DFT results

| Compound | Symmetry | Case | Functional | Result |
|---|---|---|---|---|
| rhombohedral KNbO3 | R3m | Si substituting for O, 1 in 21 | r2SCAN | lattice constant a 5.840 Å; lattice constant c 7.120 Å; mean distance from the doped site to its 2 nearest neighbours 2.495 Å; change in volume per atom 5.814 % |
| CuNbPd₆ | P4/mmm | Co substitutional on Cu, 1/4 substitution | r2SCAN | lattice constant a 3.911 Å; lattice constant c 7.724 Å; mean distance from the doped site to its 12 nearest neighbours 2.752 Å; change in volume per atom 0.129 % |
| Pd₃Si₄Sr₂Zn | C222 | Pb substitutional on Si (site 3 of 3), 1/12 substitution | r2SCAN | lattice constant a 6.119 Å; lattice constant b 6.082 Å; lattice constant c 10.27 Å; mean distance from the doped site to its 5 nearest neighbours 2.838 Å; change in volume per atom 2.989 % |
| I₃InSn | R3̄ | - | r2SCAN | lattice constant a 8.120 Å; lattice constant c 23.80 Å |
| HgIn₂Te₂ | P1̄ | - | PBEsol | lattice constant a 4.256 Å; lattice constant b 6.099 Å; lattice constant c 11.51 Å |
| As₄Ga₄In₃P₃ | Cm | Se substitutional on P (site 2 of 3), 1/9 substitution | r2SCAN | lattice constant a 7.107 Å; lattice constant b 4.112 Å; lattice constant c 23.51 Å; mean distance from the doped site to its 4 nearest neighbours 2.661 Å; change in volume per atom 1.596 % |
| AlGa₅N₆ | Pm | - | r2SCAN | lattice constant a 5.481 Å; lattice constant b 3.166 Å; lattice constant c 7.754 Å |
| LiCdPSe4 | I-4 | - | HSE06 | lattice constant a 6.274 Å; lattice constant c 9.761 Å; density 4.029 g/cm³; mean distance to the nearest neighbour 2.323 Å; shortest distance between two atoms 2.208 Å |
| HgMg4SeTe4 | Cm | - | PBEsol | lattice constant a 7.794 Å; lattice constant b 4.509 Å; lattice constant c 18.46 Å; density 4.586 g/cm³; mean distance to the nearest neighbour 2.725 Å; mean distance from Mg to its 4 nearest neighbours 2.745 Å |
| Ba₂LaO₆Ta | R3̄ | Nb substitutional on Ta, doped with 25% niobium | HSE06 | lattice constant a 6.140 Å; lattice constant c 14.79 Å; mean distance from the doped site to its 6 nearest neighbours 1.996 Å; change in volume per atom -0.075 % |
| Al₄Ni₅Sc | P4/mmm | - | r2SCAN | lattice constant a 2.890 Å; lattice constant c 14.91 Å |
| Al₃LaPd₂ | P6/mmm | In substitutional on Pd, 1/12 substitution | r2SCAN | lattice constant a 5.522 Å; lattice constant c 4.278 Å; mean distance from the doped site to its 6 nearest neighbours 2.787 Å; change in volume per atom 1.496 % |
| Cd5S3Se2 | Imm2 | - | HSE06 | lattice constant a 4.233 Å; lattice constant b 21.20 Å; lattice constant c 5.980 Å |
| Fe₂Ni₅Pt₂ | C2/m | - | r2SCAN | lattice constant a 13.19 Å; lattice constant b 2.618 Å; lattice constant c 6.913 Å; density 12.10 g/cm³; mean distance to the nearest neighbour 2.477 Å; β of the conventional cell 113.9 ° |
| IrPtSi₂Zr₂ | Pmn2₁ | - | r2SCAN | lattice constant a 3.921 Å; lattice constant b 6.612 Å; lattice constant c 7.484 Å |
| K2NiO2 | - | (110) film, about 11 Å thick | PBEsol | lattice constant a 5.539 Å; lattice constant b 12.62 Å; mean distance to the nearest neighbour 2.082 Å; height between the outermost atoms 8.275 Å |